DFT results

compound, case, theory, remark, result
amorphous In-Ga-Zn oxide (In:Ga:Zn = 3:1:2), "Zn atom (bonded to 4 O; 2.32 Å from the defect) at interstitial H (charge +1; as a hydroxyl; nearest metals Zn at 2.3 Å, Zn at 2.4 Å, In at 2.6 Å, In at 2.6 Å and In at 2.8 Å)", HSE06 on r2SCAN geometries, such values missed their lab check; a learned potential made the glass, quadrupole coupling C_Q of ⁶⁷Zn -12.9 MHz
amorphous InGaZnO4 of low density (5.24 g/cm³), "Zn atom (bonded to 4 O; 2.65 Å from the defect) at interstitial H (charge -1; as a hydroxyl; nearest metals Ga at 2.4 Å, Zn at 2.5 Å, Ga at 2.6 Å, Zn at 2.6 Å and Zn at 3.0 Å)", HSE06 on r2SCAN geometries, "such values missed their lab check; a learned potential made the glass; metals trap two of the electrons, and in HSE06 such forms are almost never as stable as charge +1; includes a lasting rearrangement of the glass", quadrupole coupling C_Q of ⁶⁷Zn -25.2 MHz
In-Zn-O in the amorphous phase (In:Zn at. ratio 1:3), "Zn atom (bonded to 4 O; 2.41 Å from the defect) at an O vacancy holding one H (charge -1; as H on metal; the missing O was bonded to 4 Zn; nearest metals Zn at 1.3 Å, Zn at 1.7 Å, Zn at 1.7 Å, Zn at 2.8 Å and In at 3.3 Å)", r2SCAN, "such values missed their lab check; a learned potential made the glass; it may ionize in a larger cell; metals trap two of the electrons, and in HSE06 such forms are almost never as stable as charge +1; includes a lasting rearrangement of the glass", quadrupole coupling C_Q of ⁶⁷Zn 31.0 MHz; field-gradient asymmetry η 0.27
a-InGaZnO (In:Ga:Zn = 2:1:2), "Zn atom (bonded to 3 O; to 4 O without the defect; 2.40 Å from the defect) at interstitial H (charge -1; as a hydroxyl; nearest metals Zn at 2.3 Å, Zn at 2.4 Å, In at 2.5 Å, In at 2.7 Å and In at 3.3 Å)", LAK on r2SCAN geometries, "such values missed their lab check; a learned potential made the glass; metals trap two of the electrons, and in HSE06 such forms are almost never as stable as charge +1; includes a lasting rearrangement of the glass", quadrupole coupling C_Q of ⁶⁷Zn 56.1 MHz
a-InGaZnO (In:Ga:Zn = 4:2:3), "Zn atom (neighbours O at 1.87, 1.90, 1.96 and 2.28 Å; nearest metal Zn at 3.01 Å; 2.19 Å from the defect) at an O vacancy (charge +2; the missing O was bonded to 1 In, 1 Ga and 1 Zn; nearest metals Zn at 2.2 Å, In at 2.2 Å, Ga at 2.3 Å, Zn at 3.3 Å and In at 3.4 Å)", LAK on r2SCAN geometries, such values missed their lab check; a learned potential made the glass, quadrupole coupling C_Q of ⁶⁷Zn 42.9 MHz; field-gradient asymmetry η 0.49
a-InGaZnO (In:Ga:Zn = 5:1:6), "Zn atom (bonded to 4 O at 1.93 to 2.14 Å), undefected host, quenched structure no. 3", r2SCAN, such values missed their lab check; a learned potential made the glass, quadrupole coupling C_Q of ⁶⁷Zn -17.1 MHz; field-gradient asymmetry η 0.56
amorphous In-Ga-Zn oxide (In:Ga:Zn = 1:1:2), "Zn atom (bonded to 4 O; 3.26 Å from the defect) at interstitial H (charge -1; as H on metal; nearest metals In at 1.8 Å, In at 1.9 Å, Zn at 2.2 Å, Zn at 2.9 Å and Zn at 3.2 Å)", HSE06 on r2SCAN geometries, such values missed their lab check; a learned potential made the glass; usually not the lowest form at this charge; includes a lasting rearrangement of the glass, quadrupole coupling C_Q of ⁶⁷Zn 20.5 MHz
In-Zn-O in the amorphous phase (In:Zn at. ratio 1:1), "Zn atom (bonded to 3 O; to 4 O without the defect; 1.76 Å from the defect) at an O vacancy (charge 0; the missing O was bonded to 3 In and 1 Zn; nearest metals Zn at 1.8 Å, In at 2.0 Å, In at 2.5 Å, In at 2.7 Å and Zn at 2.8 Å)", LAK on r2SCAN geometries, "such values missed their lab check; a learned potential made the glass; the sign means little, as η is near 1", quadrupole coupling C_Q of ⁶⁷Zn -11.7 MHz
In-Zn-O in the amorphous phase (In:Zn at. ratio 1:2), "Zn atom (bonded to 5 O at 1.95 to 2.30 Å), undefected host, quenched structure no. 2", r2SCAN with semicore states, such values missed their lab check; a learned potential made the glass, quadrupole coupling C_Q of ⁶⁷Zn 16.0 MHz
amorphous In-Ga-Zn oxide (In:Ga:Zn = 1:3:2), "Zn atom (bonded to 4 O; 3.17 Å from the defect) at an O vacancy holding one H (charge -1; as H on metal; the missing O was bonded to 2 In, 1 Ga and 1 Zn; nearest metals In at 2.0 Å, In at 2.2 Å, Ga at 2.2 Å, Zn at 2.3 Å and Ga at 3.5 Å)", r2SCAN, "such values missed their lab check; a learned potential made the glass; metals trap two of the electrons, and in HSE06 such forms are almost never as stable as charge +1", quadrupole coupling C_Q of ⁶⁷Zn 23.6 MHz; field-gradient asymmetry η 0.66
In-Zn-O in the amorphous phase (In:Zn at. ratio 1:5), "Zn atom (bonded to 4 O at 1.92 to 2.11 Å), undefected host, quenched structure no. 1", r2SCAN, such values missed their lab check; a learned potential made the glass, quadrupole coupling C_Q of ⁶⁷Zn 29.8 MHz; field-gradient asymmetry η 0.32
a-InGaZnO (In:Ga:Zn = 1:1:4), "Zn atom (bonded to 4 O; 3.80 Å from the defect) at an O vacancy holding one H (charge -1; as H on metal; the missing O was bonded to 1 Ga and 2 Zn; nearest metals Ga at 1.9 Å, Zn at 2.0 Å, Zn at 2.5 Å, Zn at 3.5 Å and Zn at 3.6 Å)", HSE06 on r2SCAN geometries, "such values missed their lab check; a learned potential made the glass; metals trap two of the electrons, and in HSE06 such forms are almost never as stable as charge +1; includes a lasting rearrangement of the glass", quadrupole coupling C_Q of ⁶⁷Zn -23.4 MHz
amorphous Ga-Zn oxide (Ga:Zn = 1:2), "Zn atom (bonded to 4 O; 3.93 Å from the defect) at interstitial H (charge +1; as a hydroxyl; nearest metals Ga at 2.4 Å, Zn at 2.4 Å, Zn at 2.4 Å, Zn at 2.7 Å and Zn at 2.9 Å)", HSE06 on r2SCAN geometries, such values missed their lab check; a learned potential made the glass; includes a lasting rearrangement of the glass, quadrupole coupling C_Q of ⁶⁷Zn -27.5 MHz
a-InGaZnO (In:Ga:Zn = 2:2:1), "Zn atom (bonded to 4 O at 1.92 to 2.03 Å), undefected host, quenched structure no. 8", r2SCAN, such values missed their lab check; a learned potential made the glass, quadrupole coupling C_Q of ⁶⁷Zn 15.9 MHz; field-gradient asymmetry η 0.41
Ga-Zn-O in the amorphous phase (Ga:Zn at. ratio 1:1), "Zn atom (bonded to 4 O at 1.89 to 2.05 Å) (the higher in coupling of 2 such), undefected host, quenched structure no. 1", r2SCAN with semicore states, such values missed their lab check; a learned potential made the glass, quadrupole coupling C_Q of ⁶⁷Zn 23.8 MHz
Ga-Zn-O in the amorphous phase (Ga:Zn at. ratio 1:5), "Zn atom (bonded to 4 O; 3.19 Å from the defect) at an O vacancy (charge +2; the missing O was bonded to 1 Ga and 3 Zn; nearest metals Zn at 2.3 Å, Zn at 2.4 Å, Ga at 2.7 Å, Zn at 2.7 Å and Zn at 3.2 Å)", HSE06 on r2SCAN geometries, such values missed their lab check; a learned potential made the glass, quadrupole coupling C_Q of ⁶⁷Zn -11.8 MHz
In-Zn-O in the amorphous phase (In:Zn at. ratio 2:1), "Zn atom (bonded to 5 O at 1.93 to 2.30 Å), undefected host, quenched structure no. 1", r2SCAN, such values missed their lab check; a learned potential made the glass, quadrupole coupling C_Q of ⁶⁷Zn 23.8 MHz; field-gradient asymmetry η 0.86
a-InGaZnO (In:Ga:Zn = 2:1:3), "Zn atom (neighbours O at 1.93, 1.93, 1.97 and 2.00 Å; nearest metal Zn at 2.82 Å; 3.79 Å from the defect) at interstitial H (charge +1; as a hydroxyl; nearest metals Zn at 2.3 Å, Zn at 2.4 Å, Ga at 2.5 Å, In at 2.9 Å and In at 2.9 Å)", LAK on r2SCAN geometries, such values missed their lab check; a learned potential made the glass, quadrupole coupling C_Q of ⁶⁷Zn 13.1 MHz; field-gradient asymmetry η 0.59
amorphous In-Ga-Zn oxide (In:Ga:Zn = 1:4:1), "Zn atom (bonded to 4 O; 3.45 Å from the defect) at interstitial H (charge +1; as a hydroxyl; nearest metals In at 2.4 Å, Ga at 2.5 Å, Ga at 2.6 Å, Ga at 2.8 Å and Ga at 3.0 Å)", HSE06 on r2SCAN geometries, such values missed their lab check; a learned potential made the glass, quadrupole coupling C_Q of ⁶⁷Zn 12.3 MHz